DFT results

We ran SCAN on CaRu$_{2}$GeP (space group I4mm) and found that its density of states N(E) averaged over approximately E$_{F}$ ± 0.2 eV is 0.476 states/eV per atom.